Within rSCAN, NbRh₂Sn (space group I4/mmm) is found to have a density of states within about 0.4 eV of the Fermi level of 0.611 states/eV per atom.
Y2NBi (space group P4/nmm) (+2% biaxial strain in the (110) plane, other dimensions held) was studied in PET-OMAD-S (machine-learned potential), where its energy relative to the unstrained cell equals 9.788 meV/atom and its mean in-plane stress, positive in tension equals 3.271 GPa.
Cd3PbS4 (space group Pm-3m) was studied in r²SCAN, where its volume equals 21.9 Å³/atom.
Within r²SCAN, B₂CaO₆Si (space group R3̄) (remark: without LO-TO splitting) is found to have a highest zone-center phonon frequency of 1266 cm-1.
AlGaIn₂N₄ (space group P4̄2m) (ε_biax = -3% in the (001) plane, all other strains zero) was studied in MS-B86bl, where its computed band gap equals 1.01 eV.
Within r²SCAN, AlAs₆BGa₄ (space group P3m1) is found to have a density of 4.980 g/cm³, a mean distance to the nearest neighbour of 2.354 Å, a lattice constant a of 3.916 Å, a lattice constant c of 19.24 Å and a mean distance from the As site to its first shell of neighbours of 2.399 Å.
Pb₆S₅ (space group C2/m) ((001) plane strained biaxially by -1%) was studied in PET-OMAD-S (machine-learned potential) (remark: without LO-TO splitting), where its highest zone-center phonon frequency equals 229 cm-1.
Within WC, TiPtAu (space group I4mm) is found to have a density of states within about 0.2 eV of the Fermi level of 0.474 states/eV per atom and a mean Fermi velocity of 3.996 10⁵ m/s.
Within WC, MgO₂Zn (space group R3m) is found to have a volume of 12.0 Å³/atom.
Ni2PbO4 (space group Fd-3m) was studied in r2SCAN+rVV10, where its density of states within about 0.4 eV of the Fermi level equals 0.228 states/eV per atom, its spin polarisation near the Fermi level equals 63.86 % and its largest spin moment on one atom equals 1.634 μB.
Mn₆Mo₂W (space group Fmmm) was studied in r2SCAN+rVV10 (remark: doubtful), where its formation energy equals 0.13 eV/atom.
Within HSE, AgAl (space group I4₁/amd) (in the unit cell of AgIn) (remark: doubtful) is found to have a mean Fermi velocity of 9.972 10⁵ m/s.
CN₂TiW₂ (space group P3m1) was studied in PBEsol+DMFT, where its largest lasting moment of a d shell in the paramagnet equals 0.148 μB, its largest instantaneous moment of a d shell equals 1.498 μB and its mass enhancement of the quasiparticles equals 1.133.
MoSb₂Ti₅ (space group P4̄m2) was studied in LDA, where its volume equals 16.4 Å³/atom.
C₃In₂N₆ (space group C2/m) was studied in GGA-PBEsol, where its shear modulus (Hill average) equals 32.31 GPa, its Young's modulus (Hill average) equals 87.23 GPa, its Poisson's ratio (Hill average) equals 0.350, its longitudinal speed of sound in a polycrystal equals 5.520 km/s and its transverse speed of sound in a polycrystal equals 2.653 km/s.
Within PET-OMAD-S (machine-learned potential), CGaW₂ (space group R3m) ((0001) plane strained biaxially by +2.4%) (remark: without LO-TO splitting) is found to have a highest zone-center phonon frequency of 668 cm-1.
AgBaHO (space group P4/nmm) was studied in GGA-PBEsol, where its density of states within about 0.2 eV of the Fermi level equals 0.115 states/eV per atom.
rock-salt strontium monoxide ((110) plane strained biaxially by -2.4%) was studied in r²SCAN, where its density equals 5.146 g/cm³, its mean distance to the nearest neighbour equals 2.523 Å, its shortest distance from O to its first shell of neighbours equals 2.523 Å, its longest distance from O to its first shell of neighbours equals 2.575 Å and its strain normal to the (110) plane equals 1.636 %. Experimentally, unstrained SrO (cubic, Fm-3m) has a density of 5.1 g/cm³ (298 K).
Ag₄SeTe (space group P4mm) was studied in HSE06+D3(BJ), where its computed band gap equals 0.93 eV.
AgLu₂Pd (space group P4/mmm) (+1.5% strain along the [110] axis, no transverse cell relaxation) was studied in LDA (remark: doubtful), where its density of states within about 0.2 eV of the Fermi level equals 0.584 states/eV per atom and its mean Fermi velocity equals 6.429 10⁵ m/s.
Within HSE, PbSe₄Sr₃ (space group P4/mmm) is found to have a mean electron effective mass of 0.19 m_e.
Within HSE06+D3(BJ), S₅Se₃Zr₄ (space group Cm) is found to have a computed band gap of 0.78 eV.
Ag₂CuSbSe₄ (space group I4̄2m) was studied in BEEF-vdW, where its density of states within about 0.4 eV of the Fermi level equals 0.428 states/eV per atom.
YGa2AlN4 (space group Pmm2) was studied in SevenNet-0 (machine-learned potential), where its lowest optical phonon at the zone centre (negative if imaginary) equals 117.2 cm⁻¹.